r2SCAN+rVV10 gives a surface Ru atom (bonded to 9 Ru, and to C of the adsorbate; level with the adsorbate-free surface's top heavy atom; one of 3 alike) beside reacted ZnMe2 (split into CH3Zn (on Ru) and CH3 (on Ru)) on pristine ruthenium (0001) substrate (coverage 0.99 per nm²) (remark: other products may be lower) a shortest Ru–Ru bond length of 2.59 Å, a maximum Ru–Ru bond length of 2.73 Å and a Ru–C bond length to the adsorbate of 2.28 Å.